[r2SCAN+rVV10] H-terminated Si(001)-(2×1) apart from the reaction site, with one subsurface Sn atom directly below the reaction site, reaction Cl* + H* → HCl(g) (recombinative desorption) at the two atoms of one dimer (Si-Cl and Si-H), surface supercell of 2.36 nm²: change in the reaction energy on including ZPE, with the products fully separated = -0.08 eV
[r2SCAN+rVV10] otherwise H-terminated Si(001)-(2×1) with rebonded SB steps, reaction BH2* + H* → BH* + H2(g) (elimination from an adsorbed fragment; the group's H leaves with the other site's H) at two neighbouring rebonded atoms at a step's foot (Si-BH2 and Si-H), surface supercell of 4.73 nm² (remark: a state with two lone dangling bonds may have a lower, spin-polarized form; other bonds change too; the initial surface has a lower form; the path's product lies well above the lowest; the surface rearranged as it relaxed): change in the reaction energy on including ZPE, with the products fully separated = -0.16 eV
[r2SCAN+rVV10] α-cristobalite SiO2(101) with 4.9 single silanols per nm², etch step (*O)HfF3 + HF(g) + H2O(g) → *OH + HfF4(g) + H2O(g) (HF breaking the last Hf-O back bond, with H2O as the proton's relay; once the site has reacted with 2 HF; Hf in place of the reacting Si atom; the site also has a dative bond to *OH), 1.63 nm² cell (remark: the reference surface relaxed to a lower form): ZPE(separated products) − ZPE(separated reactants) = 0.08 eV
[r2SCAN+rVV10] bare Mo(110), reaction OMe* → O* + CH3* (ligand's decomposition on a metal; following MeOH → OMe* + H), 1.12 nm² cell: change in zero-point energy on reaction = -0.13 eV
[r2SCAN+rVV10] amorphous hydrogenated silicon carbonitride (a-SiCN:H) containing 39 at.% hydrogen (Si36N22C28H54 model), reaction Si-H + H2 → Si-H + H2 of one molecule with one Si-H bond, single site chosen for low product energy, bond length: 1.46 Å, attacked Si coordination: 1 H + 3 N, leaving H coordination: 1 Si (remark: the glass is a bond-switching model; an exchange, so it measures only a rearrangement of the glass): ZPE correction to the reaction energy (relative to the free gas and the empty glass, by-product removed to the gas phase) = -0.01 eV
[r2SCAN+rVV10] otherwise H-covered 4H-SiC(000-1), reaction SiCl2(g) → SiCl2* (addition to dangling bonds; one Si atom bonds to the bare site) at a bare C atom, C-H at a neighbouring site, 0.98 nm² periodic surface cell: zero-point energy correction to the reaction energy from the separated reactants to the product = 0.06 eV
[r2SCAN+rVV10] bare Ge(111), with adatoms and rest atoms (2×2), etch step NF3(g) → F (on 1 Ge) + NF2 (near the surface, with no covalent bond to it) (NF3 breaking its N-F bond), cell area 1.66 nm² (remark: the path was followed in a higher electronic state): zero-point energy correction to the reaction energy, from separated reactants to product = -0.04 eV
[r2SCAN+rVV10] dimerized Si0.5Ge0.5(100)-(2×1) with all dimer atoms singly capped by hydrogen, etch step (*Ge)(*GeH)(*Si)SiH + F2(g) → (*GeH)(*Si)SiHF + *GeF (F2 breaking the Si-Ge back bond), target Si bound before the step to H at 1.49 Å, another Si at 2.36 Å and two Ge neighbours at 2.40 and 2.45 Å, 2.40 Å bond severed, in-plane cell area 1.22 nm² (remark: one random arrangement of the alloy): ZPE correction to the reaction energy (separated reactants → product) = 0.07 eV
[r2SCAN+rVV10] GaF3(01-12) at its fivefold site, ligand transfer F* + HCl → Cl* + HF, which hands Cl to a top Ga atom (originally bonded to 5 F), 2.01 nm² cell (remark: the ligand ends on another atom): ΔE_ZPE for the reaction, from isolated reactants to isolated products = 0.04 eV
[r2SCAN+rVV10] bare Cu(111), reaction MoO2Cl2 → MoOCl2* + O* (dissociative adsorption), 0.88 nm² cell (remark: a structure isn't fully relaxed): zero-point energy correction to the reaction energy from the separated reactants to the product = -0.01 eV
[r2SCAN+rVV10] (2×1)-O/W(110) with 1/2 ML of O at 3-fold sites, reaction Hf(NMe2)4 → Hf(NMe2)3* + NMe2* (dissociative adsorption), surface supercell of 1.13 nm²: zero-point energy correction to the reaction energy from the separated reactants to the product = 0.03 eV
[r2SCAN+rVV10] otherwise hydrogen-terminated diamond(111), reaction C2H4(g) → C2H4* (addition to dangling bonds; one C atom bonds to each site) at two neighbouring top atoms (bare C and bare C), surface supercell of 0.88 nm² (remark: a structure isn't fully relaxed; its electronic state is in doubt): zero-point energy correction to the reaction energy from the separated reactants to the product = 0.24 eV